* Al–As bond cleavage in Al(OH)$_2$(H$_2$O)-AsH$_2$ (a cluster model of AlAs) by H$_3$PO$_4$ in aqueous solution, 3 additional explicit waters, etchant concentration 1 mol/L, via initial coordination of the entering group to the metal: LC-ωPBE-D3(BJ)/SMD//B3LYP-D4 (remark: this method missed its lab check; the change with temperature is unreliable; the metal has fewer neighbors than in many solids, so may react far more easily than its film; the metal may hold too few waters; ωB97M-V's barriers on metals are below measured ones) log₁₀(k$_{TST}$/s⁻¹) per bond (80 °C, [etchant] = 1 M) 6.1, log₁₀(k$_{TST}$/s⁻¹) per bond (160 °C, [etchant] = 1 M) 7.1
* aqueous Si–Si hydrolysis of the silicon model cluster Si(SiH$_3$)(OH)$_2$–SiH$_3$, 1 M etchant, no further explicit water, direct path not via an adduct: r2SCAN-D4/SMD//B3LYP-D4 (remark: this method missed its lab check; the change with temperature is unreliable) log10 of the reaction rate per bond in 1/s from the Eyring equation for pure water at 80 °C -7.9, log10 of the reaction rate per bond in 1/s from the Eyring equation for pure water at 160 °C -4.9
* OH⁻-mediated Cd–S bond scission in the CdS model cluster Cd(OH)(H$_2$O)$_2$-SH in water, reactants plus 3 explicit H2O, etchant conc. 1 M, hydrolysis route: PBE0-D3(BJ)/SMD//B3LYP-D4 (remark: this method missed its lab check; the change with temperature is unreliable; the metal has fewer neighbors than in many solids, so may react far more easily than its film; the metal may hold too few waters; ωB97M-V's barriers on metals are below measured ones) log₁₀(k$_{TST}$/s⁻¹) per bond (80 °C, [etchant] = 1 M) 3.8
* Si-H bond oxidation by H$_2$O$_2$ together with HF in water, with the Si(SiH$_3$)$_3$-H cluster representing silicon, extra explicit H2O: 3, etchant: 1 M and preassociated, oxidation: single-step: LC-ωPBE-D3(BJ)/SMD//B3LYP-D4 (remark: this method missed its lab check; the change with temperature is unreliable) common logarithm of the transition-state theory (TST) rate per bond per second with 1 molar pre-associated etchant at 80 °C -12.7
* oxidation by H$_2$O$_2$(aq) combined with H$_3$O⁺ of the gallium-arsenic bond in the Ga(OH)$_2$(H$_2$O)-AsH$_2$ cluster used to model GaAs, 3 additional explicit water molecules, 1 M preassociated etchant, stepwise oxidation: r2SCAN-D4/SMD//B3LYP-D4 (remark: this method missed its lab check; the change with temperature is unreliable; the metal has fewer neighbors than in many solids, so may react far more easily than its film; the metal may hold too few waters; ωB97M-V's barriers on metals are below measured ones) common logarithm of the transition-state theory (TST) rate per bond per second with 1 molar pre-associated etchant at 80 °C 4.4
* H$_3$O⁺-assisted cleavage of the Ga–O bond by HF in water for the Ga(OH)F(H$_2$O)-OGa(OH)$_2$(H$_2$O) cluster model of Ga$_2$O$_3$, extra explicit H2O: 3, etchant: 1 mol/L, preassociated, pathway: metal binds incoming ligand first: LC-ωPBE-D3(BJ)/SMD//B3LYP-D4 (remark: this method missed its lab check; the change with temperature is unreliable; the metal has fewer neighbors than in many solids, so may react far more easily than its film; the metal may hold too few waters; ωB97M-V's barriers on metals are below measured ones; forms with a further bridge, which can be much lower, were left out) common logarithm of the transition-state theory (TST) rate per bond per second with 1 molar pre-associated etchant at 80 °C 8.1
* Si–Sn oxidation by H$_2$O$_2$(aq) in SiGeSn modeled as the SiH$_2$(OH)-SnH$_3$ cluster, microsolvated by 3 additional H2O, c(etchant) = 1 mol/L, oxidation in multiple steps: PBE0-D3(BJ)/SMD//B3LYP-D4 (remark: this method missed its lab check; the change with temperature is unreliable) log₁₀(k$_{TST}$/s⁻¹) per bond (80 °C, [etchant] = 1 M) 0.9
* the aqueous cleavage of the Si-Si bond of Si(OH)3-SiH2BH3⁻ (a cluster model of boron-doped silicon) by water, 3 further explicit waters, in pure water, associative path: DLPNO-CCSD(T)/CBS//B3LYP-D4 plus ωB97M-V/SMD solvation (remark: this method missed its lab check; the change with temperature is unreliable) log10 of the reaction rate per bond in 1/s from the Eyring equation for pure water at 80 °C -13.8, log10 of the reaction rate per bond in 1/s from the Eyring equation for pure water at 160 °C -10.6
* aqueous Si-Si bond oxidation reaction SiF$_3$-SiH$_2$SiH$_3$ + H$_2$O$_2$ (cluster model of silicon), microsolvated by 3 additional H2O, c(etchant) = 1 mol/L, oxidation in multiple steps: DLPNO-CCSD(T)/CBS//B3LYP-D4 plus ωB97M-V/SMD solvation (remark: this method missed its lab check; the change with temperature is unreliable) log₁₀(k$_{TST}$/s⁻¹) per bond (80 °C, [etchant] = 1 M) 2.2
* the aqueous cleavage of the Si-O bond of Si(OSiH3)3-OSiH3 (a cluster model of SiO2) by H2F3⁻, 3 further explicit waters, etchant at 1 mol/L, associative path: ωB97M-V/C-PCM//B3LYP-D4 (remark: this method missed its lab check; the change with temperature is unreliable) log₁₀(k$_{TST}$/s⁻¹) per bond (80 °C, [etchant] = 1 M) 1.5
* H$_3$PO$_4$-induced splitting of the Si–N bond in a water-solvated silicon nitride cluster (Si(NH$_2$)$_2$(OH)-NHSiH$_3$), 2 added explicit waters, c(etchant) = 1 mol/L, along the associative path: ωB97M-V/C-PCM//B3LYP-D4 (remark: this method missed its lab check; the change with temperature is unreliable; probably overstates the barrier, as another protonated group would leave first; another path, with a much lower barrier, may be taken instead; ωB97M-V's Si-N barriers are far below those from measured etch rates) log₁₀(k$_{TST}$/s⁻¹) per bond (80 °C, [etchant] = 1 M) 6.8, log₁₀(k$_{TST}$/s⁻¹) per bond (160 °C, [etchant] = 1 M) 7.7
* aqueous cleavage of the Ge-N bond of Ge(OH)3-NHGeH3 (a cluster model of germanium oxynitride) by H2O2 (keeping its O-O bond), 3 added explicit waters, c(etchant) = 1 mol/L, along the associative path: ωB97M-V/C-PCM//B3LYP-D4 (remark: this method missed its lab check; the change with temperature is unreliable) log₁₀(k$_{TST}$/s⁻¹) per bond (80 °C, [etchant] = 1 M) 1.6
* cleavage of the Si–Si bond in the Si cluster model SiH$_2$(SiH$_3$)-SiH$_3$ by aqueous OH⁻, 2 added explicit waters, c(etchant) = 1 mol/L, along the associative path: ωB97M-V/C-PCM//B3LYP-D4 (remark: this method missed its lab check; the change with temperature is unreliable) log₁₀(k$_{TST}$/s⁻¹) per bond (80 °C, [etchant] = 1 M) 6.1
* the aqueous cleavage of the Zr-O bond of Zr(OH)3-OZr(OH)3 (a cluster model of ZrO2) by HF, 4 further explicit waters, etchant at 1 mol/L, a path on which the metal first binds the new group: PBE0-D3(BJ)/SMD//B3LYP-D4 (remark: this method missed its lab check; the change with temperature is unreliable; the metal has fewer neighbors than in many solids, so may react far more easily than its film; the metal may hold too few waters; ωB97M-V's barriers on metals are below measured ones; forms with a further bridge, which can be much lower, were left out) log₁₀(k$_{TST}$/s⁻¹) per bond (80 °C, [etchant] = 1 M) 5.8
* NH$_3$-induced splitting of the Si–N bond in a water-solvated silicon nitride cluster (Si(OH)$_3$-NH$_2$), 3 added explicit waters, c(etchant) = 1 mol/L, along the associative path: r2SCAN-D4/SMD//B3LYP-D4 (remark: this method missed its lab check; the change with temperature is unreliable; ωB97M-V's Si-N barriers are far below those from measured etch rates) log₁₀(k$_{TST}$/s⁻¹) per bond (80 °C, [etchant] = 1 M) 5.0
* neutral aqueous hydrolysis of SiF$_3$–NHSi(CH$_3$)$_3$ (a cluster mimicking SiCN) at the Si–N bond, associative route in pure H₂O, 3 explicit waters in addition to the reactants: LC-ωPBE-D3(BJ)/SMD//B3LYP-D4 (remark: this method missed its lab check; the change with temperature is unreliable; rough, as its top isn't a saddle; ωB97M-V's Si-N barriers are far below those from measured etch rates) log10 of the reaction rate per bond in 1/s from the Eyring equation for pure water at 80 °C 7.1, log10 of the reaction rate per bond in 1/s from the Eyring equation for pure water at 160 °C 6.6
* Si-Si bond cleavage in SiF$_3$-SiH(SiH$_3$)$_2$ (a cluster model of silicon) by F⁻ in aqueous solution, 3 added explicit waters, c(etchant) = 1 mol/L, along the associative path: LC-ωPBE-D3(BJ)/SMD//B3LYP-D4 (remark: this method missed its lab check; the change with temperature is unreliable) log₁₀(k$_{TST}$/s⁻¹) per bond (80 °C, [etchant] = 1 M) 1.6
* reaction of In(OH)$_2$(H$_2$O)-OSn(OH)$_3$ with OH⁻ in water breaking the In-O bond (cluster model of an In, Ga, Zn or Sn oxide such as IGZO or ITO), reactants plus 3 explicit H2O, etchant conc. 1 M, hydrolysis route: r2SCAN-D4/SMD//B3LYP-D4 (remark: this method missed its lab check; the change with temperature is unreliable; the metal has fewer neighbors than in many solids, so may react far more easily than its film; the metal may hold too few waters; ωB97M-V's barriers on metals are below measured ones; forms with a further bridge, which can be much lower, were left out) log₁₀(k$_{TST}$/s⁻¹) per bond (80 °C, [etchant] = 1 M) 7.3
* the aqueous cleavage of the Zn-O bond of Zn(OH)(H2O)2-OZn(OH)(H2O)2 (a cluster model of an oxide of In, Ga, Zn or Sn, such as IGZO or ITO) by Cl⁻, 3 further explicit waters, etchant at 1 mol/L, a path on which the metal first binds the new group: r2SCAN-D4/SMD//B3LYP-D4 (remark: this method missed its lab check; the change with temperature is unreliable; the metal has fewer neighbors than in many solids, so may react far more easily than its film; the metal may hold too few waters; ωB97M-V's barriers on metals are below measured ones; forms with a further bridge, which can be much lower, were left out) log₁₀(k$_{TST}$/s⁻¹) per bond (80 °C, [etchant] = 1 M) 6.6
* aqueous cleavage of the Sn-O bond of Sn(OH)3-OIn(OH)2(H2O) (a cluster model of an oxide of In, Ga, Zn or Sn, such as IGZO or ITO) by F⁻, 3 additional explicit waters, etchant concentration 1 mol/L, via initial coordination of the entering group to the metal: ωB97M-V/C-PCM//B3LYP-D4 (remark: this method missed its lab check; the change with temperature is unreliable; the metal has fewer neighbors than in many solids, so may react far more easily than its film; the metal may hold too few waters; ωB97M-V's barriers on metals are below measured ones; forms with a further bridge, which can be much lower, were left out) log₁₀(k$_{TST}$/s⁻¹) per bond (80 °C, [etchant] = 1 M) 4.6
* the aqueous cleavage of the Sn-N bond of Sn(OH)3-NHSn(OH)3 (a cluster model of the oxidised surface of a nitride of Sn) by OH⁻, 3 further explicit waters, etchant at 1 mol/L, hydrolysis: LC-ωPBE-D3(BJ)/SMD//B3LYP-D4 (remark: this method missed its lab check; the change with temperature is unreliable; the metal has fewer neighbors than in many solids, so may react far more easily than its film; the metal may hold too few waters; ωB97M-V's barriers on metals are below measured ones; forms with a further bridge, which can be much lower, were left out) log₁₀(k$_{TST}$/s⁻¹) per bond (80 °C, [etchant] = 1 M) 3.1
* Si cluster model SiF$_3$-SiH(SiH$_3$)$_2$ undergoing Si-Si oxidation by aqueous peroxyacetic acid, microsolvated by 3 additional H2O, c(etchant) = 1 mol/L, oxidation in multiple steps: PBE0-D3(BJ)/SMD//B3LYP-D4 (remark: this method missed its lab check; the change with temperature is unreliable) log₁₀(k$_{TST}$/s⁻¹) per bond (80 °C, [etchant] = 1 M) 5.4
* HF$_2$⁻-mediated Si–O bond scission in the SiO$_2$ model cluster SiF$_3$-OSiH$_3$ in water, 6 added explicit waters, c(etchant) = 1 mol/L, along the associative path: PBE0-D3(BJ)/SMD//B3LYP-D4 (remark: this method missed its lab check; the change with temperature is unreliable) log₁₀(k$_{TST}$/s⁻¹) per bond (80 °C, [etchant] = 1 M) 6.1
* wet-chemical scission of the titanium silicate model compound TiF$_3$–OSi(OH)$_3$ at its Ti–O bond by aqueous H$_2$O$_2$ along a pathway that conserves the O–O bond, 3 additional explicit waters, etchant concentration 1 mol/L, via initial coordination of the entering group to the metal: LC-ωPBE-D3(BJ)/SMD//B3LYP-D4 (remark: this method missed its lab check; the change with temperature is unreliable; the metal has fewer neighbors than in many solids, so may react far more easily than its film; the metal may hold too few waters; ωB97M-V's barriers on metals are below measured ones; forms with a further bridge, which can be much lower, were left out) log₁₀(k$_{TST}$/s⁻¹) per bond (80 °C, [etchant] = 1 M) 8.4